HSE06-D3(BJ)//r2SCAN+rVV10 run on OH-terminated amorphous Al₂O₃ (7.2 OH nm⁻²), reaction O-H* + MoO2Cl2 → O-MoO2Cl* + HCl at a full inhibitor layer of benzenethiol (bound by PhSH + OH* → C6H5S* + H2O; 2.7 per nm²), less one molecule per cell,, 1.11 nm² supercell (remark: not checked against measurements; one patch of a glass that a learned potential made; the slab has a lower form) finished: ΔE‡ relative to the separated reactants = -0.13 eV, E_TS − E_IS, with the adsorbed state as initial state (IS) = 1.29 eV, adsorbed-product state energy with respect to the isolated reactants = -0.53 eV, reaction energy including product desorption, relative to the separated reactants = -0.30 eV
optB88-vdW//r2SCAN+rVV10 run on OH-terminated amorphous SiO₂ (4.1 OH nm⁻²), reaction O-[C4H12NSi]* + TiCl4 → O-TiCl3* + [C4H12NSi]Cl at a full inhibitor layer of bis(dimethylamino)dimethylsilane (bound by SiMe2(NMe2)2 + H* → SiC4H12N* + C2H7N; 2.1 per nm²), 1.45 nm² supercell (remark: not checked against measurements; one patch of a glass that a learned potential made; the slab has a lower form) finished: ΔE‡ relative to the separated reactants = 1.00 eV, E_TS − E_IS, with the adsorbed state as initial state (IS) = 1.63 eV, adsorbed-product state energy with respect to the isolated reactants = 0.16 eV, reaction energy including product desorption, relative to the separated reactants = 0.18 eV
optB88-vdW//r2SCAN+rVV10 run on clean (0001) facet of Ru, reaction [CH3O3S]* + Ru(tmm)(CO)3 → [CH3O3S]Ru(tmm)(CO)2* + CO (Ru(tmm)(CO)3 = tricarbonyl(trimethylenemethane)ruthenium) at a full inhibitor layer of methanesulfonic acid (bound by MeSO3H → CH3SO3* + ½ H2; 5.7 per nm²), 1.57 nm² supercell (remark: not checked against measurements; an unconfirmed saddle) finished: ΔE‡ relative to the separated reactants = 1.00 eV, E_TS − E_IS, with the adsorbed state as initial state (IS) = 1.52 eV
rev-vdW-DF2//r2SCAN+rVV10 run on bare W(110), reaction MoOCl4 → MoOCl3* + Cl* at a full inhibitor layer of 3-hexyne (bound by hexyne → C6H9* + ½ H2; 3.4 per nm²), less one molecule per cell,, 1.48 nm² cell (remark: not checked against measurements; from a constrained structure, not a true saddle) finished: ΔE‡ relative to the separated reactants = -4.85 eV
HSE06-D3(BJ)//r2SCAN+rVV10 run on amorphous Si3N4 with 4.3 NH2 and 4.3 NH per nm², reaction N-H* + MoCl5 → N-MoCl4* + HCl at a full inhibitor layer of hexafluoroacetylacetone (enol) (bound by Hhfac + NH2* → C5HO2F6* + NH3; 1.7 per nm²), 1.16 nm² cell (remark: not checked against measurements; its edge-sharing tetrahedra may be unusually reactive; one patch of a glass that a learned potential made; the slab has a lower form) finished: ΔE‡ relative to the separated reactants = 0.66 eV, E_TS(inhibited) − E_TS(uninhibited), each at its best site = 1.93 eV, adsorbed-product state energy with respect to the isolated reactants = 0.09 eV, reaction energy including product desorption, relative to the separated reactants = -0.15 eV